La7YAl8O24 [Pm-3m] by r2SCAN meta-GGA => occupation n_5d per La atom 1.1, mean energy of the filled lanthanum 5d states measured from the valence band edge -2.72 eV, occupation n_4f per La atom 0.2, mean energy of the filled lanthanum 4f states measured from the valence band edge -1.69 eV, occupation n_4d per Y atom 1.1, mean energy of the filled yttrium 4d states measured from the valence band edge -2.55 eV
K2CuPdF6 [I4/mmm] by r²SCAN+U => cell volume per atom 14.4 Å³ per atom
TlFeBr4 [Pnna] by r²SCAN+U+rVV10 shifted to the HSE06 gap => calculated optical absorption onset relative to E_g 0.08 eV, E_onset (direct absorption, α = 10/μm) 2.84 eV, direct-transition absorption coefficient α(589 nm) 0.00 per μm, η_max of an ideal 0.5 μm thick solar cell (direct transitions only) 8.2 %
Ca3Ag5Ga6 [Immm] by r2SCAN meta-GGA => volume-normalized absorption cross section of a small nanosphere in water (400–700 nm) 18 μm²/μm³, volume-normalized absorption cross section of a small nanosphere in water (700–1350 nm) 3.8 μm²/μm³